DFT results

Crystal & Symmetry & System & Theory & Result \\
\hline
CoMnP2 & - & thin (010)-oriented layer, thickness t ≈ 10 Å (ordered-cell indices), Sb substitution at the outermost P sites & GGA-PBE & density of states within about 0.2 eV of the Fermi level 0.806 states/eV per atom; spin polarisation near the Fermi level -33.97 %; largest spin moment on one atom 2.560 μB \\
NbOBrI & C2 & - & PBE+D2 & calculated band gap 0.73 eV \\